a single Ge atom adsorbed on a suspended 2H-MoSe2 monolayer was studied in HSE06 (remark: such sites, shapes and spins missed their lab check), where its shortest Ge–Se bond length, charge state -1 equals 2.45 Å, its height of the Ge atom above the outermost atomic plane (q = -1) equals 2.38 Å and its q_Bader(Ge), charge state -1 equals 0.09 e.